Simulation summary

r²SCAN predicts that the neutral O vacancy in manganese(II) oxide (MnO) in R-3m, no. 166 (supercell size: 28 atoms) has a mean radial displacement of the defect's first coordination shell (positive outward) of -0.064 Å and a max. displacement of host atoms of 0.064 Å.

GGA-PBEsol gives the neutral K vacancy in potassium iron(II) fluoride (KFeF3) in I4/mcm, no. 140 (supercell size: 30 atoms) a mean radial displacement of the defect's first coordination shell (positive outward) of 0.052 Å and a max. displacement of host atoms of 0.116 Å.